Computed values

crystal; system; theory; remark; result
pristine Ru(0001); trichloro(propyl)silane adsorbed, 1.01 nm² cell; transition-state theory on rev-vdW-DF2//r2SCAN+rVV10; this method missed its lab check on desorption; "Arrhenius activation energy of molecular desorption (250 °C) 0.76 eV; log10 of the rate constant of molecular desorption in s⁻¹ (150 °C) 8.6; log10 of the rate constant of molecular desorption in s⁻¹ (250 °C) 10.4; log10 of the rate constant of molecular desorption in s⁻¹ (350 °C) 11.5; log10 of the rate constant of molecular desorption in s⁻¹ (450 °C) 12.4"
Cu2O(100) with 5.6 bridging OH/nm² (model of native copper oxide); trimethylaluminium adsorbed, 1.43 nm² cell; transition-state theory on optB88-vdW//r2SCAN+rVV10; not checked against measurements; "Arrhenius activation energy of molecular desorption (250 °C) 1.22 eV; log10 of the rate constant of molecular desorption in s⁻¹ (150 °C) 3.4; log10 of the rate constant of molecular desorption in s⁻¹ (250 °C) 6.2; log10 of the rate constant of molecular desorption in s⁻¹ (350 °C) 8.1; log10 of the rate constant of molecular desorption in s⁻¹ (450 °C) 9.4"
amorphous TiO2 with 4.1 OH per nm²; "tetrakis(dimethylamido)hafnium adsorbed on a full inhibitor layer of pyridine (bound by pyridine + H* → C5H6N*; 1.4 per nm²), 1.46 nm² cell"; transition-state theory on rev-vdW-DF2//r2SCAN+rVV10; "not checked against measurements; one patch of a glass that a learned potential made; the reference layer relaxed to a lower form; with estimated vibrations"; "Arrhenius activation energy of molecular desorption (250 °C) 1.37 eV; log10 of the rate constant of molecular desorption in s⁻¹ (150 °C) 6.7; log10 of the rate constant of molecular desorption in s⁻¹ (250 °C) 9.8; log10 of the rate constant of molecular desorption in s⁻¹ (350 °C) 11.9"
bare W(110); "bis(tert-butylimido)bis(dimethylamido)molybdenum adsorbed on a full inhibitor layer of bis(dimethylamino)dimethylsilane (bound by SiMe2(NMe2)2 → SiC4H12N* + C2H6N*; 1.3 per nm²), less one molecule per cell,, 1.48 nm² cell"; transition-state theory on optB88-vdW//r2SCAN+rVV10; "not checked against measurements; with estimated vibrations"; "Arrhenius activation energy of molecular desorption (250 °C) 1.13 eV; log10 of the rate constant of molecular desorption in s⁻¹ (150 °C) 6.2; log10 of the rate constant of molecular desorption in s⁻¹ (250 °C) 8.8; log10 of the rate constant of molecular desorption in s⁻¹ (350 °C) 10.5"